DFT results

Formula & Space group & Case & Theory & Remark & Result \\
\hline
W$_2$Si & Fddd & - & r2SCAN+SOC & - & density of states within about 0.4 eV of the Fermi energy 0.469 states/eV per atom \\
Co2ZrSi2 & I4/mmm & - & BEEF-vdW & - & density of states within about 0.4 eV of the Fermi energy 0.593 states/eV per atom \\
CuTiB & Cmcm & $\mathrm{C_{B}}$, 1 in every 10 substituted & LDA & - & density of states within about 0.4 eV of the Fermi energy 0.301 states/eV per atom \\
InPt$_4$Ba & F$\bar{4}$3m & - & HSEsol & doubtful & density of states within about 0.4 eV of the Fermi energy 0.272 states/eV per atom \\
CuRh$_5$Sc$_2$B$_2$ & P4/mbm & $\mathrm{Ni_{Cu}}$, 1 in every 4 substituted & HSE06 & - & density of states within about 0.4 eV of the Fermi energy 0.345 states/eV per atom \\
Mo$_3$Ta$_2$Ti & P4/mmm & neutral $\mathrm{V_{Ta}}$, calculated in a cell of 24 atoms & LAK & - & density of states within about 0.4 eV of the Fermi energy 1.104 states/eV per atom \\
Sc$_2$Si$_3$ & Fdd2 & $\mathrm{Zr_{Sc}}$, 1 in every 12 substituted & TM & - & density of states within about 0.4 eV of the Fermi energy 0.374 states/eV per atom \\
Pb$_3$Fe$_2$TaO$_9$ & P$\bar{3}$m1 & neutral $\mathrm{V_{Pb}}$ (site 2 of 2), calculated in a cell of 30 atoms & PBEsol & - & density of states within about 0.4 eV of the Fermi energy 0.259 states/eV per atom; spin polarization ratio near the Fermi energy -4.10 %; net magnetic moment of the simulation cell (spin only) 14.76 μB; maximum spin magnetic moment on a single atom 2.931 μB \\
Al$_3$Zr$_2$ & Fdd2 & $\mathrm{Ti_{Zr}}$, 1 in every 12 substituted & r2SCAN-L & - & density of states within about 0.4 eV of the Fermi energy 0.578 states/eV per atom \\
LaNbSi3 & P63/mmc & Sr substituting for La, 1 in 6 & LDA & - & density of states within about 0.4 eV of the Fermi energy 0.431 states/eV per atom \\
ReUB$_3$ & P6$_3$/mmc & $\mathrm{Sc_{U}}$, 1 in every 12 substituted & HSE06 & doubtful & density of states within about 0.4 eV of the Fermi energy 0.294 states/eV per atom \\
Y3PdZn3Si2 & P31m & neutral Si vacancy, 27-atom cell & r2SCAN+D3(BJ) & - & density of states within about 0.4 eV of the Fermi energy 0.428 states/eV per atom \\